Nb$_4$PN$_2$Cl$_2$ (R3m, rhombohedral)
functional: DFT (PBE)
ρ: 5.59 g cm⁻³
energy above the lowest-energy combination of other phases: 164 meV per atom
E$_{coh}$: 5.98 eV/atom
DOS at the Fermi level: 0.49 per eV per atom

YIrP (P213)
functional: r2SCAN meta-GGA
ρ: 9.05 g cm⁻³
energy above the lowest-energy combination of other phases: -4 meV per atom
E$_{coh}$: 6.24 eV/atom
DOS at the Fermi level: 0.18 per eV per atom

PdAs (Fm-3m)
functional: DFT (PBEsol)
ρ: 8.82 g cm⁻³
DOS at the Fermi level: 0.52 per eV per atom

Ca2PbMoO6 (Pc)
functional: r2SCAN meta-GGA
ρ: 5.82 g cm⁻³
E$_{coh}$: 5.47 eV/atom

LiPt$_2$Be (R$\bar{3}$m, rhombohedral)
functional: r2SCAN meta-GGA
ρ: 14.39 g cm⁻³
energy above the lowest-energy combination of other phases: 27 meV per atom
E$_{coh}$: 4.90 eV/atom
DOS at the Fermi level: 0.23 per eV per atom

YCoSi2 (Cmcm)
functional: r2SCAN meta-GGA
ρ: 5.26 g cm⁻³
energy above the lowest-energy combination of other phases: -6 meV per atom
E$_{coh}$: 5.29 eV/atom
DOS at the Fermi level: 0.44 per eV per atom

SrAs (P6$_3$/mmc, hexagonal)
functional: r2SCAN meta-GGA
ρ: 4.35 g cm⁻³
energy above the lowest-energy combination of other phases: 19 meV per atom
E$_{coh}$: 3.61 eV/atom

LiMg$_4$Sn$_2$ (P4/mmm, tetragonal)
functional: DFT (PBEsol)
ρ: 3.51 g cm⁻³
DOS at the Fermi level: 0.37 per eV per atom